Computed values

eta2-AlCu, Al-site Sn (Sn(Al)) (next to 6 Al and 6 Cu), 1 in 15 / PBEsol / lattice constant a 12.04 Å / lattice constant b 4.080 Å / lattice constant c 6.893 Å / mean distance from the doped site to its 12 nearest neighbours 2.772 Å / change in volume per atom 2.145 %
tetragonal Y₂Tl₅In in No. 139, neutral vacant Tl site (Va(Tl)) (next to 2 In, 6 Tl and 4 Y), 32-atom cell, from the pure elements / LDA (remark: doubtful: it includes the strain energy of another functional's geometry) / formation energy 1.07 eV